In3P2As in Cm, neutral As vacancy, 30-atom cell, from the pure elements
functional: DFT-PBE
remark: doubtful
E_f: 2.38 eV